DFT results

| compound | system | theory | remark | result |
|---|---|---|---|---|
| alpha-silicon nitride | C in an interstitial position (C_{i}) | r²SCAN | - | Bader charge of the C atom in charge state +4 1.31 e; Bader charge of the C atom in charge state +2 0.45 e; Bader charge of the C atom in charge state +1 -0.28 e; Bader charge of the C atom in charge state 0 -0.63 e; Bader charge of the C atom in charge state -2 -2.03 e |
| non-crystalline SiO2 with 4.1 surface OH groups per square nanometer | reaction O-H* + Hf(NEtMe)4 → O-Hf(NEtMe)3* + HNEtMe (Hf(NEtMe)4 = tetrakis(ethylmethylamido)hafnium) at a full inhibitor layer of butylphosphonic acid (bound by BuPO3H2 + OH* → PC4H10O3* + H2O; 3.4 per nm²), less one molecule per cell,, 1.45 nm² surface unit cell | rev-vdW-DF2//r2SCAN+rVV10 | not checked against measurements; one patch of a glass that a learned potential made; the separated products may be too high; the slab has a lower form | net reaction energy with reactants and products at infinite separation -0.71 eV |
| decomposition of surface-bound SiF3CH3 to SiF2CH3* and F* on Ru/Si-terminated CsCl-type RuSi (110) | - | r2SCAN+rVV10//rev-vdW-DF2 | not checked against measurements | ΔE_rxn (species adsorbed separately) 0.05 eV |
| the reaction Ni(CH2CHCH2)2* → Ni(CH2CHCH2)(CH2CHCH)* + H* on Ni(111) | - | rev-vdW-DF2 | this method puts whole depositions too far uphill | ΔE_rxn (species adsorbed separately) -0.48 eV |
| fully Si–OH terminated 4H-SiC(0001) (one OH per top Si) after Cl replaces 6.1 × 10¹⁴ OH per cm² | surface unit cell of 0.98 nm² | r2SCAN+rVV10 | from a provisional projection; on the hexagonally stacked one of this polytype's two terraces; the starting surface has a lower form | baseline mean ICOHP per surviving Si–C back bond, prior to modification, surface Si that goes on to bond 1 added Cl -7.24 eV; average Si-C back-bond ICOHP after surface modification (unbroken bonds, surface Si with 1 added Cl) -7.11 eV |
| the gas-phase reaction SiF3(NSi2H6) → SiF3 + NSi2H6 | NSi2H6: disilylamido | a collision-limit estimate on CCSD(T)//PBE0-D3(BJ) | not checked against measurements | log₁₀ of the upper-bound high-pressure-limit rate coefficient in s⁻¹ at 200 °C -38.1; log₁₀ of the upper-bound high-pressure-limit rate coefficient in s⁻¹ at 300 °C -28.1; log₁₀ of the upper-bound high-pressure-limit rate coefficient in s⁻¹ at 400 °C -21.0 |
| aqueous-phase complexation reaction WO(C6H4O2)(OH)2(H2O) + C6H6O2 ⇌ WO(C6H4O2)(C6H5O2)(OH) + 2 H2O | ligand, in any protonation state: catecholate | ωB97M-V/C-PCM//B3LYP-D4 with no outer waters | not checked against measurements, and ωB97M-V/SMD's mean absolute error on binding constants is 8.1 log units | base-10 logarithm of the equilibrium constant at 25 °C 0.3 |
| vacuum-separated Hf0.5Zr0.5O2 (100) slab containing 6 cation planes and constructed from the nonpolar orthorhombic structure (space group Pbcn) | clean film at a biaxial strain of +1.5%, Hf planes alternating with Zr planes, indexed to a 4.9 × 5.7 × 5.2 Å bulk cell | r2SCAN+rVV10 | not checked against measurements | mean Bader charge of the cations in cation layer 1, counted inward from the surface and averaged over the two faces 2.56 e; mean Bader charge of the cations in cation layer 2, counted inward from the surface and averaged over the two faces 2.68 e; mean Bader charge of the cations in cation layer 3, counted inward from the surface and averaged over the two faces 2.68 e |